## Ba3AlGaGeSi (Cc)
r2SCAN results
average distance from Al to its 3 nearest neighbors: 2.541 angstrom
average distance from Ga to its 3 nearest neighbors: 2.554 angstrom